DFT results

1. α-AlF3(01-12) at its sixfold-coordinated site, ligand transfer F* + NbCl5 → Cl* + NbFCl4, which hands Cl to a top Al atom (originally bonded to 6 F), 1.92 nm² surface cell: RPBE//r²SCAN+rVV10 (remark: not checked against measurements) E(most strongly bound state found) − E(separated reactants) -0.31 eV, ΔE from the most strongly bound state found to the isolated products 0.47 eV